HSE06 hybrid DFT gives vanadium substituting for cadmium in cadmoselite (CdSe) a nearest-neighbour V–Se distance, charge state +1 of 2.47 Å, a V displacement from the ideal lattice site, charge state +1 of 0.01 Å, a nearest-neighbour V–Se distance, charge state 0 of 2.56 Å and a V displacement from the ideal lattice site, charge state 0 of 0.13 Å.